Simulation summary

Calculations on yttrium at the silicon position (Y_{Si}) in 4H-silicon carbide (charge-state-specific ground-state geometry) with DFT-HSE06 (remark: not checked against measurements) yield a formation energy relative to the unstrained crystal at -1.5% hydrostatic volume strain, defect charge 0 of 305 meV, a formation energy relative to the unstrained crystal at +1.5% hydrostatic volume strain, defect charge 0 of -299 meV, a strain-induced shift in formation energy under -2% in-plane biaxial strain on (001), charge state q = 0 of 818 meV, a strain-induced shift in formation energy under +2% in-plane biaxial strain on (001), charge state q = 0 of -837 meV, a formation enthalpy change of the defect in charge state 0 with uniaxial loading along [100] to -1% strain, preferred orientation of 149 meV and a formation enthalpy change of the defect in charge state 0 with uniaxial loading along [100] to +1% strain, preferred orientation of -179 meV.

Calculations on Al on In's site next to C on O's site in bixbyite In2O3 [Ia-3] (in its lowest form at each charge) with DFT-HSE06 (remark: not checked against measurements) yield a change in defect formation energy at -1.5% volumetric strain under hydrostatic deformation, charge state +2, Fermi level at the VBM of 141 meV, an E_f(ε) − E_f(0) for charge state q = +2 with EF at the VBM, biaxial strain ε = -2% in the (001) plane, most favorable orientation of -106 meV, an E_f(ε) − E_f(0) for charge state q = +2 with EF at the VBM, biaxial strain ε = +2% in the (001) plane, most favorable orientation of -354 meV, a formation enthalpy change of the defect in charge state +2 with uniaxial loading along [110] to -1% strain, preferred orientation, Fermi energy at the valence-band edge of -64 meV and a formation enthalpy change of the defect in charge state +2 with uniaxial loading along [110] to +1% strain, preferred orientation, Fermi energy at the valence-band edge of -88 meV.

With DFT-HSE06, we obtain for a complex of sulfur on a lattice site and fluorine in an interstitial position (S_{Si}–F_{i}) in silicon (Si) (charge-state-specific ground-state geometry) a change in defect formation energy at -1.5% volumetric strain under hydrostatic deformation, charge state +1, Fermi level at the VBM of 104 meV, a change in defect formation energy at +1.5% volumetric strain under hydrostatic deformation, charge state +1, Fermi level at the VBM of -104 meV and a formation enthalpy change of the defect in charge state +1 with uniaxial loading along [110] to -1% strain, preferred orientation, Fermi energy at the valence-band edge of 40 meV.

Calculations on a complex of chlorine at the oxygen position and an oxygen vacancy (Cl_{O}–V_{O}) in monoclinic zirconium dioxide [P21/c] (charge-state-specific ground-state geometry) with DFT-HSE06 (remark: not checked against measurements) yield a change in defect formation energy at -1.5% volumetric strain under hydrostatic deformation, charge state +1, Fermi level at the VBM of 185 meV, a change in defect formation energy at +1.5% volumetric strain under hydrostatic deformation, charge state +1, Fermi level at the VBM of -177 meV, an E_form(ε_biax = -2%) − E_form(ε_biax = 0), (001) plane, q = +1, EF = EV of 15 meV, an E_form(ε_biax = +2%) − E_form(ε_biax = 0), (001) plane, q = +1, EF = EV of -129 meV, a ΔEf (q = +1, EF = E_VBM) at -1% strain under uniaxial stress along [100] of 64 meV and a ΔEf (q = +1, EF = E_VBM) at +1% strain under uniaxial stress along [100] of -58 meV.

With DFT-HSE06, we obtain for niobium at the silicon position (Nb_{Si}) in alpha-quartz silicon dioxide (charge-state-specific ground-state geometry) (remark: the supercell may bias an open shell's anisotropy; not checked against measurements) a change in defect formation energy at -1.5% volumetric strain under hydrostatic deformation, charge state -1, Fermi level at the VBM of 68 meV, a change in defect formation energy at +1.5% volumetric strain under hydrostatic deformation, charge state -1, Fermi level at the VBM of -68 meV, an E_form(ε_biax = -2%) − E_form(ε_biax = 0), (001) plane, q = -1, EF = EV of 155 meV, an E_form(ε_biax = +2%) − E_form(ε_biax = 0), (001) plane, q = -1, EF = EV of -200 meV, a formation enthalpy change of the defect in charge state -1 with uniaxial loading along [100] to -1% strain, preferred orientation, Fermi energy at the valence-band edge of 7 meV and a formation enthalpy change of the defect in charge state -1 with uniaxial loading along [100] to +1% strain, preferred orientation, Fermi energy at the valence-band edge of -72 meV.

Calculations on antimony on a lattice site (Sb_{Al}) in aluminum (Al) with DFT-PBEsol (remark: this method missed its lab check) yield a formation energy change ΔE_form for a -1.5% hydrostatic change in cell volume of 97 meV, a formation energy change ΔE_form for a +1.5% hydrostatic change in cell volume of -94 meV, a ΔEf at -2% biaxial strain in the (111) plane of 147 meV, a ΔEf at +2% biaxial strain in the (111) plane of -135 meV, a strain-induced shift in formation energy, uniaxial stress along [100], ε = -1% of 19 meV and a strain-induced shift in formation energy, uniaxial stress along [100], ε = +1% of -18 meV.

With DFT-PBEsol, we obtain for nickel at the ruthenium position (Ni_{Ru}) in B2 ruthenium aluminide (remark: not checked against measurements) a formation energy change ΔE_form for a -1.5% hydrostatic change in cell volume of -56 meV, a formation energy change ΔE_form for a +1.5% hydrostatic change in cell volume of 51 meV, a ΔEf at -2% biaxial strain in the (001) plane of -90 meV, a ΔEf at +2% biaxial strain in the (001) plane of 62 meV, a strain-induced shift in formation energy, uniaxial stress along [100], ε = -1% of -14 meV and a strain-induced shift in formation energy, uniaxial stress along [100], ε = +1% of 11 meV.

With DFT-HSE06, we obtain for F on O's site next to Mg on Al's site in α-Al2O3 [R-3c] (in its lowest form at each charge) (remark: the supercell may bias an open shell's anisotropy; not checked against measurements) a change in defect formation energy at -1.5% volumetric strain under hydrostatic deformation, charge state +1, Fermi level at the VBM of 143 meV, a change in defect formation energy at +1.5% volumetric strain under hydrostatic deformation, charge state +1, Fermi level at the VBM of -144 meV, an E_form(ε_biax = -2%) − E_form(ε_biax = 0), (001) plane, q = +1, EF = EV of 365 meV, an E_form(ε_biax = +2%) − E_form(ε_biax = 0), (001) plane, q = +1, EF = EV of -200 meV, a formation enthalpy change of the defect in charge state +1 with uniaxial loading along [100] to -1% strain, preferred orientation, Fermi energy at the valence-band edge of 40 meV and a formation enthalpy change of the defect in charge state +1 with uniaxial loading along [100] to +1% strain, preferred orientation, Fermi energy at the valence-band edge of -51 meV.

With DFT-HSE06, we obtain for nitrogen at the oxygen position (N_{O}) in IGZO (InGaZnO4) [P2/m] (ordered-cation model, ground-state structure for each q) (remark: the supercell may bias an open shell's anisotropy; not checked against measurements) a formation energy relative to the unstrained crystal at -1.5% hydrostatic volume strain, defect charge 0 of 40 meV, a formation energy relative to the unstrained crystal at +1.5% hydrostatic volume strain, defect charge 0 of -41 meV, a strain-induced shift in formation energy under -2% in-plane biaxial strain on (001), charge state q = 0 of 8 meV, a strain-induced shift in formation energy under +2% in-plane biaxial strain on (001), charge state q = 0 of 29 meV, a ΔE^f (q = 0, σ ∥ [100], ε = -1%) of -5 meV and a ΔE^f (q = 0, σ ∥ [100], ε = +1%) of 7 meV.

With DFT-HSE06, we obtain for gallium on the arsenic site (Ga_{As}) in CuAu-type InGaAs2 (alloy with ordered site occupancies, energetically preferred defect structure taken separately for each charge) (remark: not checked against measurements) a change in defect formation energy at -1.5% volumetric strain under hydrostatic deformation, charge state -1, Fermi level at the VBM of 24 meV and an E_form(ε_biax = -2%) − E_form(ε_biax = 0), (001) plane, q = -1, EF = EV of -138 meV.

With DFT-HSE06, we obtain for Se on C's site in C [Fd-3m] (in its lowest form at each charge) a change in defect formation energy at -1.5% volumetric strain under hydrostatic deformation, charge state +2, Fermi level at the VBM of 500 meV, a change in defect formation energy at +1.5% volumetric strain under hydrostatic deformation, charge state +2, Fermi level at the VBM of -486 meV, an E_f(ε) − E_f(0) for charge state q = +2 with EF at the VBM, biaxial strain ε = -2% in the (001) plane, most favorable orientation of 1472 meV, an E_f(ε) − E_f(0) for charge state q = +2 with EF at the VBM, biaxial strain ε = +2% in the (001) plane, most favorable orientation of -624 meV, a formation enthalpy change of the defect in charge state +2 with uniaxial loading along [110] to -1% strain, preferred orientation, Fermi energy at the valence-band edge of 393 meV and a formation enthalpy change of the defect in charge state +2 with uniaxial loading along [110] to +1% strain, preferred orientation, Fermi energy at the valence-band edge of -158 meV.

With DFT-HSE06, we obtain for silicon at the nitrogen position (Si_{N}) in gallium(III) nitride (GaN) (charge-state-specific ground-state geometry) (remark: not checked against measurements) a change in defect formation energy at -1.5% volumetric strain under hydrostatic deformation, charge state -1, Fermi level at the VBM of 352 meV, a change in defect formation energy at +1.5% volumetric strain under hydrostatic deformation, charge state -1, Fermi level at the VBM of -346 meV, an E_form(ε_biax = -2%) − E_form(ε_biax = 0), (001) plane, q = -1, EF = EV of 618 meV, an E_form(ε_biax = +2%) − E_form(ε_biax = 0), (001) plane, q = -1, EF = EV of -757 meV, a formation enthalpy change of the defect in charge state -1 with uniaxial loading along [100] to -1% strain, preferred orientation, Fermi energy at the valence-band edge of 66 meV and a formation enthalpy change of the defect in charge state -1 with uniaxial loading along [100] to +1% strain, preferred orientation, Fermi energy at the valence-band edge of -144 meV.

With DFT-HSE06, we obtain for a complex of fluorine at the oxygen position and magnesium at the gallium position (F_{O}–Mg_{Ga}) in monoclinic gallium(III) oxide (charge-state-specific ground-state geometry) (remark: the supercell may bias an open shell's anisotropy; not checked against measurements) a change in defect formation energy at -1.5% volumetric strain under hydrostatic deformation, charge state +1, Fermi level at the VBM of 80 meV, a change in defect formation energy at +1.5% volumetric strain under hydrostatic deformation, charge state +1, Fermi level at the VBM of -85 meV, an E_form(ε_biax = -2%) − E_form(ε_biax = 0), (001) plane, q = +1, EF = EV of 133 meV, an E_form(ε_biax = +2%) − E_form(ε_biax = 0), (001) plane, q = +1, EF = EV of -55 meV, a ΔEf (q = +1, EF = E_VBM) at -1% strain under uniaxial stress along [100] of 6 meV and a ΔEf (q = +1, EF = E_VBM) at +1% strain under uniaxial stress along [100] of -4 meV.

With DFT-HSE06, we obtain for interstitial B in BN [F-43m] (in its lowest form at each charge) (remark: not checked against measurements) a change in defect formation energy at -1.5% volumetric strain under hydrostatic deformation, charge state +1, Fermi level at the VBM of 419 meV, a change in defect formation energy at +1.5% volumetric strain under hydrostatic deformation, charge state +1, Fermi level at the VBM of -410 meV, an E_f(ε) − E_f(0) for charge state q = +1 with EF at the VBM, biaxial strain ε = -2% in the (001) plane, most favorable orientation of 492 meV, an E_f(ε) − E_f(0) for charge state q = +1 with EF at the VBM, biaxial strain ε = +2% in the (001) plane, most favorable orientation of -919 meV, a formation enthalpy change of the defect in charge state +1 with uniaxial loading along [110] to -1% strain, preferred orientation, Fermi energy at the valence-band edge of 149 meV and a formation enthalpy change of the defect in charge state +1 with uniaxial loading along [110] to +1% strain, preferred orientation, Fermi energy at the valence-band edge of -253 meV.

Calculations on N on O's site in Cu2O [Pn-3m] (in its lowest form at each charge) with DFT-HSE06 (remark: not checked against measurements) yield a change in defect formation energy at -1.5% volumetric strain under hydrostatic deformation, charge state -1, Fermi level at the VBM of -28 meV, a change in defect formation energy at +1.5% volumetric strain under hydrostatic deformation, charge state -1, Fermi level at the VBM of 27 meV, an E_f(ε) − E_f(0) for charge state q = -1 with EF at the VBM, biaxial strain ε = -2% in the (001) plane, most favorable orientation of -68 meV, an E_f(ε) − E_f(0) for charge state q = -1 with EF at the VBM, biaxial strain ε = +2% in the (001) plane, most favorable orientation of -88 meV, a formation enthalpy change of the defect in charge state -1 with uniaxial loading along [110] to -1% strain, preferred orientation, Fermi energy at the valence-band edge of -25 meV and a formation enthalpy change of the defect in charge state -1 with uniaxial loading along [110] to +1% strain, preferred orientation, Fermi energy at the valence-band edge of -16 meV.

Calculations on Ga on Si's site in alpha-MoSi2 [I4/mmm] with DFT-PBEsol (remark: not checked against measurements) yield a formation energy change ΔE_form for a -1.5% hydrostatic change in cell volume of 44 meV, a formation energy change ΔE_form for a +1.5% hydrostatic change in cell volume of -43 meV, a ΔEf at -2% biaxial strain in the (001) plane of -4 meV, a ΔEf at +2% biaxial strain in the (001) plane of 13 meV, a strain-induced shift in formation energy, uniaxial stress along [100], ε = -1% of -5 meV and a strain-induced shift in formation energy, uniaxial stress along [100], ε = +1% of -1 meV.